DFT results

Within r²SCAN, NiPd5Si3 (space group Amm2) is found to have an average nearest-neighbor distance around Ni (CN = 4) of 2.575 Å. Ni5PdSi3 (space group Amm2) was studied in r²SCAN, where its average nearest-neighbor distance around Ni (CN = 4) equals 2.378 Å.